First-principles data

Q: What does PBEsol give for ordered Cd0.75Zn0.25O [P-43m] ((110) in-plane biaxial strain of -1%) (remark: without LO-TO splitting)?
A: The top optical phonon is 498 cm⁻¹.